Simulation summary

HSE06 hybrid DFT run on rhombohedral I₃Y(0001) surface (R3̄, no. 148), outermost layer 3 I, subsurface 2 Y, from the bulk band edges finished: conduction band minimum below the vacuum level = 3.32 eV
r2SCAN meta-GGA run on trigonal CuLaMgP₂(112̄0) surface (P3m1, no. 156), outermost layer CuLaMgP2, subsurface CuLaMgP2, from the bulk band edges finished: conduction band minimum below the vacuum level = 3.03 eV
r²SCAN+rVV10 run on cubic Ag₃TaTe₄(1 1 1) surface (P4̄3m, no. 215), outermost layer 3 Ag, subsurface 4 Te, from the bulk band edges finished: conduction band minimum below the vacuum level = 4.42 eV
r²SCAN+rVV10 run on Mg3ZnTe4 (P-43m), (210) surface, ending in Te over 2 Mg, from the bulk band edges finished: conduction band minimum below the vacuum level = 3.66 eV
HSE06 hybrid DFT run on La3CoAlS7 (P63), (10-10) surface, ending in S over 2 Co, from the bulk band edges finished: conduction band minimum below the vacuum level = 4.35 eV
r2SCAN meta-GGA run on trigonal Al₂O₆W(112̄0) surface (P3̄1m, no. 162), outermost layer 3 O, subsurface Al₂W, from the bulk band edges finished: conduction band minimum below the vacuum level = 5.23 eV
HSE06 hybrid DFT run on SrCaO2 (R-3m), (21-34) surface, ending in SrCaO2 over SrCaO2, from the bulk band edges finished: conduction band minimum below the vacuum level = -0.21 eV
HSE06 hybrid DFT run on rhombohedral GaIn₃O₆(101̄1) surface (R3̄, no. 148), outermost layer half a layer of Ga, subsurface O, from the bulk band edges finished: conduction band minimum below the vacuum level = 4.76 eV
HSE06 hybrid DFT run on BaNi2V2O8 (R-3), (01-15) surface, ending in O over 2 O, from the bulk band edges finished: conduction band minimum below the vacuum level = 3.80 eV
r2SCAN meta-GGA run on monoclinic Mn₃O₈Zn₃(1 1 1̄) surface (C2/m, no. 12), outermost layer Mn₂O₄, subsurface Zn, from the bulk band edges finished: conduction band minimum below the vacuum level = 5.43 eV
HSE06 hybrid DFT run on SmEr3S6 (P21/m), (001) surface, ending in S over Er, from the bulk band edges (remark: 4f levels left out) finished: conduction band minimum below the vacuum level = 3.69 eV
r2SCAN meta-GGA run on trigonal Cs₂F₆Tc(011̄1) surface (P3̄m1, no. 164), outermost layer 2 F, subsurface F, from the bulk band edges finished: conduction band minimum below the vacuum level = 3.46 eV
HSE06 hybrid DFT run on LaTaON2 (Fmmm), (110) surface, ending in ON over La2Ta2N2, from the bulk band edges finished: conduction band minimum below the vacuum level = 3.48 eV
HSE06 hybrid DFT run on La2SiO5 (P21/c), (10-2) surface, ending in O over O and O, from the bulk band edges finished: conduction band minimum below the vacuum level = 1.31 eV
r2SCAN meta-GGA run on monoclinic BaO₈P₂Pt(1 1 0) surface (C2/m, no. 12), outermost layer O, subsurface P, O and 2 O, from the bulk band edges finished: conduction band minimum below the vacuum level = 6.56 eV
r²SCAN+U run on cubic CaF₆Mn(1 0 0) surface (Fm3̄m, no. 225), outermost layer F, subsurface CaMnF₄, from the bulk band edges finished: conduction band minimum below the vacuum level = 5.83 eV